DFT results

ZnN2O2F4(001) surface in C2/m by r2SCAN+rVV10 => surface energy 0.34 J/m^2